r²SCAN gives an O atom (bonded to 1 In, 1 Ga and 1 Zn; 2.68 Å from the defect) at an O vacancy holding two H (charge 0; as two H on metals; the missing O was bonded to 3 In and 1 Zn; nearest metals Zn at 1.9 Å, In at 2.2 Å, In at 2.2 Å, In at 2.3 Å and Ga at 3.1 Å) in amorphous InGaZnO$_{4}$ cooled from the melt at 3 K/ps (remark: not checked against measurements; a learned potential made the glass; with the core hole its sign may differ) an initial-state ΔBE(O 1s) vs. the O mean in the defect-free film of -0.15 eV and an initial-state O 1s core-level shift (CLS) from the same atom's binding energy in the pristine structure of -0.01 eV.
r2SCAN-D4//ωB97X-D3(BJ) predicts that the InF$_{2}$ + Cl channel of gas-phase InF$_{2}$Cl dissociation (remark: not checked against measurements) has an energy required to break the bond at T = 0 K of 3.53 eV.
r2SCAN+rVV10 gives the reaction O-H* + AlMe3 → O-AlMe2* + CH4 (first ligand exchange) on Si(100)-(2×1) with one Si–OH and one Si–H on every dimer (same-side OH ordering along the row) (cell area 1.18 nm²) (remark: its k-points omit Γ, so the gap may be too wide) a post-reaction slab LUMO (vs. vacuum, any volatile product removed) of -3.73 eV.
GGA-PBEsol predicts that polar orthorhombic (Pca21) ZrO2 with Bi on 6.25% of the cation sites and compensating vacancies on 1.56% of the O sites (stress-free, one quasi-random Zr30Bi2O63 cell, single domain, axis 1 the long one and 3 along the polarization as counted from fluorite) (remark: not checked against measurements) has a second-order elastic constant C11 of 331 GPa, a second-order elastic constant C22 of 342 GPa, a second-order elastic constant C33 of 341 GPa, a second-order elastic constant C23 of 119 GPa, a second-order elastic constant C13 of 105 GPa and a second-order elastic constant C12 of 132 GPa.
harmonic transition-state theory on r2SCAN+rVV10//rev-vdW-DF2 gives HCHO(ads) → HCO(ads) + H(ads) on Si-terminated PtSi(011) (axes b < a < c) (remark: the same calculation in rev-vdW-DF2 missed its lab check on barriers) a log10(k$_{f}$/s⁻¹) at 200 °C of -1.5, a log10(k$_{f}$/s⁻¹) at 300 °C of 1.1, a log10(k$_{f}$/s⁻¹) at 400 °C of 2.8, a log10 of the backward rate constant in site⁻¹ s⁻¹ at 300 °C and unit coverages of 4.1 and a log10 of the fraction of gas-phase collisions with the surface that lead to reaction at 300 °C of 0.0.
PBEsol ΔSCF on r2SCAN+rVV10 geometries predicts that an I atom (bonded to 2 Ru of the surface) of reacted HI (split into I (on Ru) and H (on Ru)) on clean RuAl(110) (areal coverage of 1.00 per square nanometer) (remark: its lab check passed, but had no case like this; other products may be lower) has an I 3d5/2 BE (vs. E$_{F}$, one-point calibration to experiment) of 619.57 eV.
HSE06 (partly with r2SCAN force constants) + T-matrix and Boltzmann transport predicts that Sr at the Si position (Sr$_{\mathrm{Si}}$) in 4H-silicon carbide (P6$_{3}$mc, hexagonal) (1×10²⁰ cm⁻³ defects of charge -2 on quasi-cubic Si sites of the 4H lattice, ignoring scattering by free carriers) (remark: the same calculation in r2SCAN missed its lab check on dopants that give free carriers; from a small supercell, whose images affect the defect strongly) has a mean rate of pure mass-difference scattering of phonons by defects at 2 THz of 0.38 ns⁻¹, a mean rate of pure mass-difference scattering of phonons by defects at 3 THz of 2.5 ns⁻¹, a mean rate of pure mass-difference scattering of phonons by defects at 4 THz of 13 ns⁻¹, a mean rate of pure mass-difference scattering of phonons by defects at 6 THz of 250 ns⁻¹, a mean rate of pure mass-difference scattering of phonons by defects at 8 THz of 99 ns⁻¹ and a mean rate of pure mass-difference scattering of phonons by defects at 12 THz of 59 ns⁻¹.
ωB97M-V/SMD//B3LYP-D4 predicts that the intermediate in the aqueous cleavage of the Si-Si bond of SiH(SiH3)2-SiH3 (a cluster model of silicon) by HO2⁻ (keeping its O-O bond) (3 further explicit waters, etchant at 1 mol/L, associative path; at this point: adduct) has a Wiberg bond index (WBI) for the Si-Si bond to the departing group of 0.97, an intrinsic atomic orbital partial charge on the central silicon atom of 0.20 e, an intrinsic atomic orbital (IAO) charge of the departing silicon of 0.38 e and a Wiberg bond index of the newly formed Si–O bond of 0.29.